InUBr₆ [R3̄] by HSE → calculated minimum direct energy gap 1.85 eV
Cs₂InP [Amm2] by HSE → calculated band-gap energy 0.72 eV
CeCuAsH [P3̄m1] by r²SCAN → net magnetic moment μ 0.25 μ_B/atom
K₂NaBrF₂ [P4/mmm] by r²SCAN → number of electrons in occupied 3p states per K atom 6.0, occupied K 3p band center relative to the valence band maximum -11.31 eV, number of electrons in occupied 4p states per Br atom 5.8, occupied Br 4p band center relative to the valence band maximum -0.48 eV, number of electrons in occupied 2p states per F atom 5.8, occupied F 2p band center relative to the valence band maximum -1.60 eV